Computed values

compound, space group, case, functional, remark, result
an adlayer of atomic H on Si-terminated hexagonal MoSi2(10-11), -, 1.07 nm² cell, rev-vdW-DF2, -, "work function of the adsorbate-covered surface at 11.2 per nm² 4.70 eV; adsorbate Bader charge, averaged over the adlayer, at 11.2 adsorbates/nm² -0.53 e; work function of the adsorbate-covered surface at 13.1 per nm² 4.79 eV; adsorbate Bader charge, averaged over the adlayer, at 13.1 adsorbates/nm² -0.56 e; work function of the adsorbate-covered surface at 15.0 per nm² 4.68 eV; adsorbate Bader charge, averaged over the adlayer, at 15.0 adsorbates/nm² -0.55 e"
cubic elemental silver, "Fm-3m, #225", "freestanding 0.41-nm-thick (100)-oriented thin film, thickness of 2 atomic planes", RPBE on rescaled r²SCAN geometries, this method missed its lab check on elements' work functions, workfunction ϕ 4.25 eV
pseudomorphic Rh/Zn(0001), -, 1 ML, r²SCAN+rVV10, -, "electronic work function (EWF) 5.28 eV; d_min between first-ML atoms and substrate Zn 2.56 Å; mean Bader charge per first-layer atom -0.22 e; abs(μ_spin) per atom (Hirshfeld, top layer) 0.00 μ_B; first moment of the top layer's d-projected DOS relative to EF -1.85 eV"
Au, Fm-3m, "free-standing 0.57 nm diameter [100] nanowire, 6 atoms per repeat", r2SCAN meta-GGA, this method missed its lab check on elements' work functions; partly reconstructed from the ideal cut; may not be converged in k-points, workfunction ϕ 5.37 eV
initially clean Cu(110) after adsorption of 1.4 O atoms per nm², -, simulation cell with a 0.72 nm² cross-section parallel to the surface, RPBE//r²SCAN+rVV10, r2SCAN+rVV10 missed its lab check on level shifts, electronic work function 4.50 eV; change in surface work function compared with the surface before modification 0.20 eV
cubic iridium, "Fm-3m, #225", "freestanding 1.11-nm-thick (111)-oriented thin film, slab of 5 atomic layers, ordered Cl adlayer (7.8 atoms/nm²) on the top surface", PBEsol on rescaled r²SCAN geometries, this method missed its lab check on elements' work functions, "electron work function W, mean of the top and bottom sides 5.64 eV"
MoP, P-6m2, "free-standing 0.56 nm thick (10-10) film, 4 atomic layers, unlike faces with the top one P-terminated", r2SCAN meta-GGA, this method missed its lab check on elements' work functions, "electron work function W, mean of the top and bottom sides 4.79 eV"
pseudomorphic Re/Ir(100), -, 3 atomic layers thick, r²SCAN+rVV10, -, "electronic work function (EWF) 4.81 eV; d_min between first-ML atoms and substrate Ir 2.69 Å; mean Bader charge per first-layer atom 0.30 e; abs(μ_spin) per atom (Hirshfeld, top layer) 0.00 μ_B; first moment of the top layer's d-projected DOS relative to EF -0.77 eV"
"Mo(110), with half a layer of O in threefold hollows (2×1), after adsorbing 14.3 Cl per nm²", -, 1.12 nm² cell, rev-vdW-DF2//r²SCAN+rVV10, "a rebuilt layer, which a real surface needn't reach; r2SCAN+rVV10 missed its lab check on level shifts", electronic work function 5.52 eV; change in surface work function compared with the surface before modification 0.19 eV
atomic O adlayer on Al-terminated Al3Ti(110), -, 1.4 nm² of surface per periodic cell, rev-vdW-DF2, the surface itself rearranges, work function of the adsorbate-covered surface at 19.3 per nm² 5.41 eV
NiAl, Pm-3m, "free-standing 1.86 nm thick (100) film, 13 atomic layers, both faces Al-terminated", RPBE on rescaled r²SCAN geometries, this method missed its lab check on elements' work functions, workfunction ϕ 3.85 eV
an adlayer of atomic H on Si-terminated tetragonal WSi2(112), -, 1.24 nm² cell, rev-vdW-DF2, -, "work function of the adsorbate-covered surface at 7.2 per nm² 4.82 eV; adsorbate Bader charge, averaged over the adlayer, at 7.2 adsorbates/nm² -0.52 e; work function of the adsorbate-covered surface at 9.6 per nm² 4.68 eV; adsorbate Bader charge, averaged over the adlayer, at 9.6 adsorbates/nm² -0.47 e; work function of the adsorbate-covered surface at 12.1 per nm² 4.21 eV; adsorbate Bader charge, averaged over the adlayer, at 12.1 adsorbates/nm² -0.49 e"
Me-amd/Ni(111) adlayer system, -, "1.32 nm² cell, Me-amd: N,N'-dimethylacetamidinate", rev-vdW-DF2, -, "work function of the adsorbate-covered surface at 0.8 per nm² 4.16 eV; adsorbate Bader charge, averaged over the adlayer, at 0.8 adsorbates/nm² -0.35 e; work function of the adsorbate-covered surface at 1.5 per nm² 3.45 eV; adsorbate Bader charge, averaged over the adlayer, at 1.5 adsorbates/nm² -0.42 e; work function of the adsorbate-covered surface at 2.3 per nm² 2.97 eV; adsorbate Bader charge, averaged over the adlayer, at 2.3 adsorbates/nm² -0.47 e"
lone Hf atom on substrate-free pristine single-layer graphene, -, "adsorption minimum, periodically repeated 72-atom sheet", r²SCAN+rVV10, -, work function Φ from the vacuum level on the atom's side 3.78 eV
"initially bare CoSi2(111), ending in a Si-Co-Si trilayer, after adsorbing 12.8 F per nm²", -, 1.10 nm² cell, r²SCAN+rVV10, "a rebuilt layer, which a real surface needn't reach", electronic work function 6.79 eV; change in surface work function compared with the surface before modification 1.46 eV
Me-amd/Co(0001) adlayer system, -, "0.85 nm² cell, Me-amd: N,N'-dimethylacetamidinate", rev-vdW-DF2, "a forced packing, past saturation", "work function of the adsorbate-covered surface at 4.7 per nm² 2.24 eV; adsorbate Bader charge, averaged over the adlayer, at 4.7 adsorbates/nm² -0.58 e"
one Cu atom on free-standing graphene with a four-atom vacancy (one C plus its three nearest neighbours removed) whose 6 rim atoms each carry one H, -, "adsorption minimum, periodically repeated 74-atom sheet", r²SCAN+rVV10, -, work function Φ from the vacuum level on the atom's side 4.02 eV
RhAl, Pm-3m, "free-standing 0.48 nm diameter [100] nanowire, 4 atoms per repeat, as Al2Rh2", r2SCAN meta-GGA, "this method missed its lab check on elements' work functions; magnetic here, unlike the bulk, perhaps spuriously", workfunction ϕ 3.99 eV
pseudomorphic V on clean Ta-terminated θ-TaN(0001), -, 1 ML, r²SCAN+rVV10, the slab's magnetism may be an artefact, "electronic work function (EWF) 3.68 eV; d_min between first-ML atoms and substrate Ta 2.76 Å; mean Bader charge per first-layer atom 0.11 e; abs(μ_spin) per atom (Hirshfeld, top layer) 2.61 μ_B; first moment of the top layer's d-projected DOS relative to EF 1.02 eV"
atomic carbon adsorbed as a layer on Si/Ti-terminated Ti5Si3(0001), -, 1.44 nm² of surface per periodic cell, rev-vdW-DF2, the surface itself rearranges; the program warned about an electronic state, "work function of the adsorbate-covered surface at 4.2 per nm² 4.59 eV; adsorbate Bader charge, averaged over the adlayer, at 4.2 adsorbates/nm² -2.14 e; work function of the adsorbate-covered surface at 8.3 per nm² 4.71 eV; adsorbate Bader charge, averaged over the adlayer, at 8.3 adsorbates/nm² -2.12 e"
initially clean W(110) after adsorption of 10.6 Cl atoms per nm², -, simulation cell with a 0.85 nm² cross-section parallel to the surface, rev-vdW-DF2//r²SCAN+rVV10, r2SCAN+rVV10 missed its lab check on level shifts, electronic work function 5.13 eV; change in surface work function compared with the surface before modification 0.13 eV
"NH2(ads) layer on C49-TiSi2(021) (Si-term., a < c < b)", -, 1.36 nm² of surface per periodic cell, rev-vdW-DF2, -, "work function of the adsorbate-covered surface at 7.4 per nm² 3.23 eV; adsorbate Bader charge, averaged over the adlayer, at 7.4 adsorbates/nm² -0.76 e"
cubic intermetallic IrAl, "Pm-3m, #221", "unsupported nanowire of diameter 0.48 nm with its axis along [100], made, Al2Ir2 per period, 4 atoms in total", PBEsol on rescaled r²SCAN geometries, this method missed its lab check on elements' work functions, workfunction ϕ 4.27 eV
orthorhombic nickel monosilicide, "Pnma, #62", "freestanding 0.56-nm-thick (001)-oriented thin film, 8 atomic layers thick, Si surface and Ni subsurface layers on each side, 0.59 Å apart before relaxation", PBEsol on rescaled r²SCAN geometries, this method missed its lab check on elements' work functions, workfunction ϕ 4.34 eV
NO* on Pt(111), -, 1.29 nm² of surface per periodic cell, rev-vdW-DF2, -, "work function of the adsorbate-covered surface at 12.4 per nm² 5.73 eV; adsorbate Bader charge, averaged over the adlayer, at 12.4 adsorbates/nm² -0.23 e"
atomic O adlayer on Si-terminated NiSi2(111), -, 1.15 nm² of surface per periodic cell, rev-vdW-DF2, -, "work function of the adsorbate-covered surface at 0.9 per nm² 5.47 eV; adsorbate Bader charge, averaged over the adlayer, at 0.9 adsorbates/nm² -1.35 e"
cubic metallic rhodium, "Fm-3m, #225", "unsupported nanowire of diameter 0.56 nm with its axis along [111], made, 12 atoms per period", PBEsol on rescaled r²SCAN geometries, this method missed its lab check on elements' work functions, workfunction ϕ 4.54 eV
pseudomorphic Ag on Au(111), -, 3 monolayers, r²SCAN+rVV10, -, "electronic work function (EWF) 4.44 eV; d_min between first-ML atoms and substrate Au 2.88 Å; mean Bader charge per first-layer atom 0.10 e; abs(μ_spin) per atom (Hirshfeld, top layer) 0.00 μ_B; first moment of the top layer's d-projected DOS relative to EF -4.38 eV"
cubic cobalt monosilicide, "P213, #198", "freestanding 0.44-nm-thick (100)-oriented thin film, 8 atomic layers, both surfaces Co/Si-terminated and cleaved 1.32 Å above the next Co/Si layer", r2SCAN meta-GGA, "this method missed its lab check on elements' work functions; magnetic here, unlike the bulk, perhaps spuriously", workfunction ϕ 4.77 eV
pseudomorphic Zn/Au(110), -, 2 atomic layers thick, r²SCAN+rVV10, "two layers have merged into one denser, buckled layer", "electronic work function (EWF) 4.42 eV; d_min between first-ML atoms and substrate Au 2.67 Å; mean Bader charge per first-layer atom 0.18 e; abs(μ_spin) per atom (Hirshfeld, top layer) 0.00 μ_B"
"O-adsorbed RuAl(110) (θ = 12.0 O/nm², initially adsorbate-free surface)", -, simulation cell with a 1.00 nm² cross-section parallel to the surface, r²SCAN+rVV10, "a rebuilt layer, which a real surface needn't reach; r2SCAN+rVV10's magnetism here may be an artefact; this coverage is unstable against its neighbours, or a lower structure was missed; this method missed its lab check on level shifts", electronic work function 4.89 eV; change in surface work function compared with the surface before modification 0.05 eV
δ-Ni2Si(100) slab (cell axes b < a < c) with Ni termination and a CN adsorbate layer, -, 1.05 nm² of surface per periodic cell, rev-vdW-DF2, "the surface itself rearranges; at best metastable in rev-vdW-DF2; may be far too high, as forms that rebuild the surface were set aside", "work function of the adsorbate-covered surface at 11.5 per nm² 8.25 eV; adsorbate Bader charge, averaged over the adlayer, at 11.5 adsorbates/nm² -0.94 e"